Task: estimate the SCAN result for tetragonal Cd2TeS (space group #115).
Answer: E_mix (ref. CdTe and CdS, both F-43m) 39.65 meV/atom